Computed values

Q: What does DLPNO-CCSD(T)/CBS//B3LYP-D4 plus ωB97M-V/SMD solvation give for the aqueous cleavage of the Si-C bond of Si(OH)3-C≡CH (a cluster model of a low-k film, as made or after a plasma) by OH⁻ (3 further explicit waters, etchant at 1 mol/L, associative path) (remark: this method missed its lab check)?
A: The Gibbs energy barrier at 25 °C (largest rise from the reactants or any minimum reached first) is 59.5 kJ/mol and the log10 of the Eyring rate per bond in s⁻¹ (25 °C, 1 mol/L of etchant) is 2.4.

Q: What does HSE06 give for Sc- and Ta-codoped o-ZrO2 (Pca2₁), Sc at 3.12% and Ta at 3.12% of the cation sublattice (σ = 0, single SQS configuration, Zr30ScTaO64) (remark: not checked against measurements)?
A: The Hill bulk modulus is 206 GPa and the Hill shear modulus is 109 GPa.

Task: estimate the LDA on r2SCAN+rVV10 geometries result for a free-standing (111) slab of polar orthorhombic (Pca21) ZrO2 with 5 cation layers (polar axis along c, 3 H2O adsorbed on each surface and 1 H⁺ transferred from the positive to the negative surface per 46 Å² cell) (remark: not checked against measurements).
Answer: surface energy (mean of both faces, relative to the crystal and free H2O at 0 K) -0.29 J/m², energy relative to the bulk monoclinic (P21/c) phase and free H2O at 0 K -43.7 meV per cation, energy of the crystal that it was cut from relative to the bulk monoclinic (P21/c) phase 40.1 meV per cation and energy change from the bare film (per cell, taking up H2O, negative if favorable) -10.439 eV

Task: estimate the PBEsol result for La- and Nb-codoped o-HfO2 (Pca2₁), La at 12.5% and Nb at 12.5% of the cation sublattice (zero stress, single Hf24La4Nb4O64 SQS, single domain, axis 1 ∥ long axis, axis 3 ∥ P (fluorite reference)) (remark: not checked against measurements).
Answer: piezoelectric constant d33 -9.9 pm/V, piezoelectric constant d31 -13.3 pm/V, piezoelectric constant d32 2.0 pm/V, piezoelectric constant d15 -5.3 pm/V, piezoelectric constant d24 14.7 pm/V and piezoelectric constant d33,f of a clamped film (along c) -11.57 pm/V

Q: What does RPBE on rescaled r2SCAN geometries (VASP) give for lanthanum replacing aluminum at the intrinsic stacking fault on the (111) plane in cubic Al (aluminum) in Fm-3m (remark: not checked against measurements)?
A: The segregation energy (on the site nearest the fault plane, negative if bound) is -0.417 eV.

Q: What does RPBE//rev-vdW-DF2 give for the reaction NbCp2* + H* → Nb(Cp)* + CpH* on Si-terminated NbSi2(10-12) (remark: this method puts whole depositions too far uphill)?
A: The reaction energy (each species adsorbed separately) is -1.44 eV.

Task: estimate the PBE0-D3(BJ)//ωB97X-D3(BJ) result for the gas-phase dissociative electron attachment e⁻ + SiMe2(SiH3) → SiMe(SiH3) + CH3⁻ (remark: not checked against measurements).
Answer: thermochemical threshold energy at 0 K 3.07 eV

Task: estimate the ωB97X-D3(BJ) result for gaseous RhI(CO)2⁺ (doublet, cation of: dicarbonyliodorhodium).
Answer: Hirshfeld charge on the Rh atom 0.45 e, Hirshfeld charge on the I atom 0.21 e, least positive Hirshfeld charge on one carbonyl ligand 0.15 e, most positive Hirshfeld charge on one carbonyl ligand 0.19 e, Hirshfeld spin population on the Rh atom 0.48 and Hirshfeld spin population on the I atom 0.50

Task: estimate the HSE06 result for a vacancy of N next to interstitial H in β-Si3N4 in P63/m (charge -1, spin 1/2, on the N site with 3 Si at a mean 1.74 Å, about C1 symmetry, nucleus: Si with 1 H at 1.58 Å and 3 N at 1.74 to 1.77 Å, with the most spin) (remark: this charge is never the stable one; the isotropic part lacks core polarization).
Answer: principal ²⁹Si hyperfine value (smallest in size) -492 MHz, principal ²⁹Si hyperfine value (middle in size) -495 MHz and principal ²⁹Si hyperfine value (largest in size) -590 MHz

Task: estimate the LDA result for ZrO2 (polar orthorhombic, Pca2_1) co-doped with Ga on 6.25% and Sc on 6.25% of cation sites, with charge-compensating vacancies on 3.12% of the O sublattice (zero stress, single Zr28Ga2Sc2O62 SQS, single domain, axis 1 ∥ long axis, axis 3 ∥ P (fluorite reference)) (remark: not checked against measurements; the polar phase is strongly distorted; functionals disagree widely).
Answer: piezoelectric constant d33,f of a clamped film (along c) -24.19 pm/V

Q: What does r2SCAN give for an O atom (bonded to 2 In, 1 Ga and 1 Zn; 3.27 Å from the defect) at an O vacancy holding two H (charge +2; as one H on metal and a hydroxyl; the missing O was bonded to 1 In, 1 Ga and 2 Zn; nearest metals In at 1.8 Å, Zn at 2.0 Å, Zn at 2.2 Å, Ga at 2.4 Å and Zn at 3.6 Å) in amorphous oxide with a metal composition of In:Ga:Zn = 2:1:1 (remark: such values missed their lab check; a learned potential made the glass)?
A: The quadrupole coupling C_Q of ¹⁷O is -3.16 MHz and the field-gradient asymmetry η is 0.87.

Q: What does r2SCAN give for a Zn atom (bonded to 4 O; 3.62 Å from the defect) at an O vacancy holding one H (charge +1; as H on metal; the missing O was bonded to 2 Ga and 1 Zn; nearest metals Ga at 1.8 Å, Zn at 2.3 Å, Ga at 2.3 Å, Zn at 3.1 Å and Ga at 3.1 Å) in amorphous oxide with a metal composition of In:Ga:Zn = 1:3:6 (remark: not checked against measurements; a learned potential made the glass; without the cell's charged background, about 0.2 eV higher per unit of positive charge; with the core hole its sign may differ)?
A: The initial-state Zn 1s binding-energy shift (relative to its element's mean in the defect-free film) is -0.07 eV and the initial-state Zn 1s binding-energy shift (relative to the same atom without the defect) is 0.03 eV.

Task: estimate the ωB97M-V/SMD//B3LYP-D4 result for the intermediate in the aqueous cleavage of the Ge-Ge bond of GeH2(GeH3)-GeH3 (a cluster model of germanium) by HO2⁻ (keeping its O-O bond) (3 further explicit waters, etchant at 1 mol/L, direct path with no adduct; at this point: with the bond broken and a new group on the center).
Answer: intrinsic atomic orbital charge on the central Ge 0.68 e, intrinsic atomic orbital charge on the leaving Ge -0.37 e and Ge-O Wiberg bond order (new bond) 0.66

Task: estimate the r2SCAN+rVV10 result for the TiN/Al0.67Sc0.33N/TiN stack in short circuit ((0001)-oriented wurtzite film, Ti-terminated (111) electrodes) (12-cation-plane alloy slab with ordered zigzag chains of the minor cation, TiN in the NaCl structure epitaxially strained to the slab, atomically abrupt contacts, no domain walls) (remark: not checked against measurements).
Answer: mean out-of-plane polar cation-anion offset in the bulk 0.50 Å

Q: What does ωB97X-D3(BJ) give for gaseous InH2F (name: fluorodihydridoindium)?
A: The zero-point energy is 0.372 eV.

Task: estimate the PBEsol result for boron-doped wurtzite AlN (16.7% of cation sites) ((0001) film, +1% epitaxial strain, one Al40B8N48 SQS supercell) (remark: not checked against measurements).
Answer: static permittivity perpendicular to c (at fixed strain) 9.34 and static permittivity along c (at fixed strain) 10.63